r²SCAN gives the (001) surface of Cu2MgSnTe4 (I-42m, tetragonal) an ionization energy of 4.93 eV.

r²SCAN gives the (100) surface of BeSnP2 (I-42d) an ionization energy of 5.50 eV.

r²SCAN predicts that the (100) surface of AgBiOTe (P4/nmm, tetragonal) has an ionization energy of 4.21 eV.

r²SCAN gives the (001) surface of K2LiBO3 (C2) an ionization energy of 3.30 eV.

r²SCAN gives the (0001) surface of Lu6TeO12 (R-3, rhombohedral) an ionization energy of 6.23 eV.

r2SCAN+U predicts that the (10-10) surface of BaSrMn2O6 (P63/mmc) has an ionization energy of 4.33 eV.

r²SCAN gives the (001) surface of NaS2 (I-42d) an ionization energy of 4.38 eV.

r²SCAN gives the (110) surface of B3 magnesium oxide an ionization energy of 5.75 eV. In the lab, MgO (Fm-3m) shows an ionisation energy of 9.1 eV (UPS).

r²SCAN predicts that the (01-12) surface of Ca9Sn3O2 (P-3m1, trigonal) has an ionization energy of 2.01 eV.

r2SCAN+rVV10 gives the (10-14) surface of sodium yttrium sulfide (R-3m, rhombohedral) an ionization energy of 5.42 eV.

r²SCAN gives the (100) surface of ZnSc2O4 (C2/m, monoclinic) an ionization energy of 7.06 eV.

r2SCAN+U gives the (100) surface of nickel metavanadate (P42/mnm, tetragonal) an ionization energy of 7.77 eV.

r²SCAN gives the (010) surface of Na2ZnGeO4 (Pc) an ionization energy of 5.66 eV.

r²SCAN predicts that the (001) surface of NaCu3Se2 (C2/m, monoclinic) has an ionization energy of 2.96 eV.

r²SCAN gives the (10-1) surface of ferric titanate (C2/c, monoclinic) an ionization energy of 6.58 eV.

r²SCAN gives the (010) surface of double perovskite lanthanum magnesium titanate an ionization energy of 5.97 eV.